the gas-phase dissociative ionization e⁻ + CrOF → CrO⁺ + F + 2 e⁻
functional: PBE0-D3(BJ)//ωB97X-D3(BJ)
remark: not checked against measurements
thermochemical reaction threshold ΔE(0 K): 13.66 eV